Formula & Symmetry & Case & Functional & Result & experiment \\
\hline
trigonal In$_{3}$P$_{2}$As & P3m1 & - & PBE & lattice constant a 4.266 Å; lattice parameter c 10.46 Å; mass density 4.849 g/cm³; mean NN distance 2.596 Å & - \\
hexagonal niobium rhenium sulfide NbReS$_{4}$ & P$\bar{6}$m2 & 1.5 GPa & rev-vdW-DF2 & lattice constant a 3.259 Å; lattice parameter c 11.61 Å; mass density 6.335 g/cm³; mean NN distance 2.431 Å; minimum first-shell coordination distance d$_{min}$ of S 2.401 Å; longest S–X distance (X = first-shell neighbor) 2.460 Å & - \\
rhombohedral intermetallic Co$_{5}$Pd & R32 & - & PBEsol & lattice constant a 4.366 Å; lattice parameter c 12.15 Å; mass density 9.960 g/cm³; mean NN distance 2.477 Å; minimum first-shell coordination distance d$_{min}$ of Co 2.469 Å; longest Co–X distance (X = first-shell neighbor) 2.546 Å & - \\
CsRbCl2 & P4/mmm & +2% biaxial strain in the (001) plane & PBE & lattice constant a 4.185 Å; lattice parameter c 8.177 Å; mass density 3.354 g/cm³; mean NN distance 3.575 Å; minimum first-shell coordination distance d$_{min}$ of Cl 3.553 Å; longest Cl–X distance (X = first-shell neighbor) 4.242 Å & - \\
trigonal WMoSeTe$_{2}$S & P3m1 & (0001) biaxial strain, ε = +0.5% & rev-vdW-DF2 & lattice constant a 3.400 Å; lattice parameter c 13.29 Å; mass density 8.067 g/cm³; mean NN distance 2.577 Å; minimum first-shell coordination distance d$_{min}$ of Se 2.556 Å; longest Se–X distance (X = first-shell neighbor) 2.556 Å & - \\
orthorhombic ZnSiO$_{3}$ & Ibam & uniaxial strain ε = +1.5% along [100] & PBEsol & lattice constant a 9.494 Å; unit-cell parameter b 10.78 Å; lattice parameter c 5.485 Å; mass density 3.347 g/cm³; mean NN distance 1.690 Å; minimum first-shell coordination distance d$_{min}$ of Si 1.627 Å & unstrained ZnSiO3 (amorphous): density 3.86 g/cm³ (glass) \\
orthorhombic Ag$_{3}$Sn & - & (001) biaxial strain, ε = +1.5% & PBE & lattice constant a 4.962 Å; unit-cell parameter b 6.180 Å; lattice parameter c 5.130 Å; mass density 9.336 g/cm³; mean NN distance 2.961 Å; minimum first-shell coordination distance d$_{min}$ of Sn 2.970 Å & Ag3Sn (Pmmn): a = 2.99, c = 4.81 Å (on the paper's own axes); unstrained Ag3Sn (Pmmn): density 9.83 g/cm³ (aged filings) \\
In5GaAs5Sb & P3m1 & - & PBEsol & lattice constant a 4.293 Å; lattice parameter c 21.28 Å; mass density 5.575 g/cm³; mean NN distance 2.610 Å & - \\